DFT results

| formula | symmetry | system | theory | remark | work function Φ [eV] |
|---|---|---|---|---|---|
| (100)-oriented tetragonal B2NP surface | P-4m2 | 4.3 Å thick film | DFT (LDA) | doubtful | 5.9 |
| (100)-oriented tetragonal Ba6CaMg surface | I4/mmm | 12.7 Å thick film | hybrid DFT (HSE06) | - | 2.5 |